First-principles data

With rigid-ion Morse (force field), we obtain for rhombohedral Mg2GeSiO6 [No. 146] a G_VRH of 88.37 GPa, a VRH Young's modulus of 230.2 GPa, a second-order elastic constant C11 of 382.4 GPa, a second-order elastic constant C12 of 158.6 GPa, a second-order elastic constant C13 of 88.77 GPa and a second-order elastic constant C33 of 327.3 GPa.
With rSCAN, we obtain for the (010) surface of SnSi3 [Fmm2] (14.5 Å film, hydrogen-capped) (remark: doubtful: it includes the strain energy of another functional's geometry) a surface energy referenced to the bulk and molecular H2 of 0.271 J/m².
Calculations on Y4InCu3 [Im-3m] with SevenNet-l3i5 (machine-learned potential) yield a B0 of 68 GPa.
With DFT (PBE), we obtain for a (0 1 0) slab of orthorhombic VCoSi [No. 62] (3.5 Å thick film) a surface energy σ of 2.5 J/m².
With DFT (PBE), we obtain for a (1 1 0) slab of orthorhombic SbVSe4 [No. 74] (5.2 Å thick film) (remark: doubtful) a N(E) within ~0.2 eV of EF of 0.402 states/eV per atom.
Calculations on arsenic replacing nitrogen (site 3 of 4) in trigonal ordered Ga0.75Al0.25N [No. 156] (1 out of 16) with SevenNet-0 (machine-learned potential) yield a substitution energy E_sub of 5.0 eV.
With r2SCAN meta-GGA, we obtain for rhombohedral Ga2CO [No. 160] an atomic volume of 12 Å^3/atom.
Calculations on a neutral platinum vacancy in monoclinic IrPtSi2 [No. 11] (calculated in a cell of 32 atoms) with DFT (PBE) yield a N(E) within ~0.4 eV of EF of 0.202 states/eV per atom.
Calculations on a neutral palladium antisite on the platinum site in tetragonal PtPdSi [No. 119] (calculated in a cell of 24 atoms) with WC yield a N(E) within ~0.4 eV of EF of 0.418 states/eV per atom.
Calculations on a (1 0 0) slab of triclinic La3SiI5 [No. 2] (7.8 Å thick film) with PET-MAD-S 1.6 (machine-learned potential) yield a surface energy σ of 0.3 J/m².
Calculations on Nb substituting for Ti (6-fold site) in HfTiO4 [Cm] (1 in 8) with r2SCAN meta-GGA yield a net magnetic moment of the simulation cell (spin only) of 1 Bohr magnetons and a largest on-site spin moment of 0.159 Bohr magnetons.
Calculations on selenium replacing iodine in a sheet of Sb2S2BrI (doped with 16.7% selenium) with HSEsol yield a calculated widest gap in the density of states around EF of 1.853 eV, a calculated E_gap (HOMO-LUMO) of 0.620 eV, a net magnetic moment of the simulation cell (spin only) of 1 Bohr magnetons and a largest on-site spin moment of 0.347 Bohr magnetons.